crystal; space group; theory; refractive index at 589 nm including excitonic effects
CaAcGaO4; I4mm; HSE06+BSE; 2.128